{"compound": "ZnCoFe2", "space_group": "P4/mmm, tetragonal", "method": "DFT-r2SCAN", "CIELAB lightness": 83, "CIE 1976 a* coordinate": 1, "yellowness (b*)": 5, "C* value in CIELAB color space": 5}
{"compound": "Ga4Pt6La", "space_group": "P-6m2, hexagonal", "method": "DFT-r2SCAN", "CIELAB lightness": 78, "CIE 1976 a* coordinate": 2, "yellowness (b*)": 2, "C* value in CIELAB color space": 3}